Computed values

## Ta2Nb (P4/nmm)
GAM results
formation energy: 0.00 eV per atom

## BaSrRhNiO<sub>6</sub> (F-43m)
r2SCAN results
formation energy: -1.82 eV per atom